Calculated properties

V_O with 2 added F near the a-SiO$_2$/a-InGaZnO$_4$ interface (a-InGaZnO$_4$ side of interface 1, d = 3.3 Å) was studied in DFT-HSE06 (remark: one site in one model; shallow levels aren't counted), where its q for E$_{VBM}$ ≤ E$_F$ ≤ E$_{CBM}$ in a-InGaZnO$_4$ equals 0.00 e.